DFT results

CuRuF7 [Imma]
functional: DFT-r2SCAN
shortest Cu–F distance: 1.84 Å
shortest Ru–F distance: 1.84 Å

NiZr6Cl15 [Im-3m]
functional: DFT-r2SCAN
shortest Ni–Zr distance: 2.48 Å
shortest Zr–Cl distance: 2.54 Å

trigonal VSrTeO6 [P312]
functional: DFT-r2SCAN
shortest Te–O distance: 1.93 Å
shortest V–O distance: 1.93 Å
shortest Sr–O distance: 2.56 Å

eitelite Na2MgC2O6
functional: DFT-r2SCAN
shortest C–O distance: 1.29 Å
shortest Mg–O distance: 2.07 Å
shortest Na–O distance: 2.32 Å

rhombohedral Cr3Cu2GeS8 [R-3m]
functional: DFT-r2SCAN
shortest Cu–S distance: 2.26 Å
shortest Cr–S distance: 2.39 Å
shortest Ge–S distance: 2.42 Å

pyrite PtP2
functional: DFT-r2SCAN
shortest P–P distance: 2.18 Å
shortest Pt–P distance: 2.40 Å

cubic AlPd [P2_13]
functional: DFT-r2SCAN
shortest Pd–Al distance: 2.56 Å

monoclinic GaInAg2Te2Se2 [C2]
functional: r2SCAN+rVV10
shortest Ga–Se distance: 2.43 Å
shortest Ga–Te distance: 2.61 Å
shortest In–Se distance: 2.62 Å
shortest Ag–Se distance: 2.64 Å